Computed values

| crystal | space group | functional | remark | mixing energy relative to CdHgZn3Se5 and CdHgMg3Se5 in the R3m structure [meV per atom] |
|---|---|---|---|---|
| Cd2Hg2Mg3Zn3Se10 | Pm | vdW-DF3-opt2 | doubtful: it includes the strain energy of another functional's geometry | 5.880 |